Al(CH3)Cl2 adsorbate on Al/Cu-terminated θ-phase CuAl2(101) was studied in detailed balance with unit sticking on RPBE//rev-vdW-DF2 (remark: the same calculation in rev-vdW-DF2 missed its lab check on binding energies), where its log10 of the desorption rate constant in s⁻¹ at 200 °C equals 11.6, its log10 of the desorption rate constant in s⁻¹ at 300 °C equals 12.4 and its log10 of the desorption rate constant in s⁻¹ at 400 °C equals 13.0.
adsorbed cyclo-C(CHCH3)CHCHCHCH on the (100) surface of rhodium was studied in detailed balance with unit sticking on r2SCAN+rVV10//rev-vdW-DF2 (remark: the same calculation in rev-vdW-DF2 missed its lab check on binding energies), where its log10 of the desorption rate constant in s⁻¹ at 200 °C equals -29.5, its log10 of the desorption rate constant in s⁻¹ at 300 °C equals -21.1 and its log10 of the desorption rate constant in s⁻¹ at 400 °C equals -15.2.
AlI3 adsorbed on Al-terminated D023-ZrAl3(110) was studied in detailed balance with unit sticking on rev-vdW-DF2 (remark: this method missed its lab check on binding energies; some starts fell apart, so it may be short-lived), where its log10 of the desorption rate constant in s⁻¹ at 200 °C equals -9.4, its log10 of the desorption rate constant in s⁻¹ at 300 °C equals -4.8 and its log10 of the desorption rate constant in s⁻¹ at 400 °C equals -1.6.
Within detailed balance with unit sticking on optB88-vdW//rev-vdW-DF2, MoO2I(ads) on the mixed Mo–Si termination of tetragonal MoSi2(110) (remark: the same calculation in rev-vdW-DF2 missed its lab check on binding energies) is found to have a log10 of the desorption rate constant in s⁻¹ at 200 °C of -32.3, a log10 of the desorption rate constant in s⁻¹ at 300 °C of -23.4 and a log10 of the desorption rate constant in s⁻¹ at 400 °C of -17.2.